DFT-PBEsol predicts that zinc-blende BeS in F4̄3m, #216 (-1.5% biaxial strain in the (001) plane) has an energy relative to the unstrained cell of 3.821 meV/atom and a mean in-plane stress, positive in tension of -2.735 GPa.
HSE12s gives InGaAsBi in P3m1, #156 a lowest optical phonon at the zone centre (negative if imaginary) of 36.71 cm⁻¹.
r²SCAN+D3(BJ) predicts that Pt₃TeS₂Se₃ in Cm, #8 (-3% uniaxial strain along [010], other dimensions held) has a mean distance to the nearest neighbour of 2.462 Å, a shortest distance from S to its first shell of neighbours of 2.387 Å and a longest distance from S to its first shell of neighbours of 2.427 Å.
HISS gives NaAuZn2Sn in I4mm a volume of 20.8 Å³/atom.
MACE-MPA-0 (machine-learned potential) predicts that Al₃B₂NAs₄ in R3m, #160 has a bulk modulus of 82 GPa.
DFT (LDA) gives Ir₂CoCuAl₄ in C222, #21 a density of states within about 0.2 eV of the Fermi level of 0.617 states/eV per atom, a spin polarisation near the Fermi level of -35.78 % and a largest spin moment on one atom of 0.735 μB.
DFT-HSE06 predicts that Ni2PdS4 in Cmmm (at 3 GPa) has a lowest optical phonon at the zone centre (negative if imaginary) of -201.8 cm⁻¹.
DFT-PBEsol predicts that HfS in I4₁md, #109 has a volume of 16.6 Å³/atom.
DFT-PBEsol predicts that Sc₃ZnIn₃Si₂ in P6̄2m, #189 has a theoretical band gap of 0.00 eV.
DFT-PBEsol predicts that W4Si7Ge in Imm2 has a longitudinal speed of sound in a polycrystal of 6.882 km/s, a transverse speed of sound in a polycrystal of 4.351 km/s and an elastic Debye temperature of 597.7 K.
DFT-r2SCAN gives β-HfMo₂O₈ a theoretical band gap of 3.32 eV.
DFT-r2SCAN gives Co₃PtN in Pm3̄m, #221 (-1% biaxial strain in the (001) plane) a volume of 10.8 Å³/atom.